First-principles data

Ta2W3Mo (space group Amm2); PET-OMat-S (machine-learned potential); polycrystalline shear wave velocity 2.392 km s⁻¹; elastic Debye temperature θ_D 312.4 K
CdZn4S4Se (space group Imm2); DFT (PBEsol); polycrystalline shear wave velocity 2.498 km s⁻¹; elastic Debye temperature θ_D 302.7 K
Ti2CuAl3 (space group R-3m); HSE06 hybrid DFT; polycrystalline shear wave velocity 4.486 km s⁻¹; elastic Debye temperature θ_D 596.3 K
BaSrAgAuO4 (space group P-1); DFT (PBEsol); polycrystalline shear wave velocity 2.014 km s⁻¹; elastic Debye temperature θ_D 265.1 K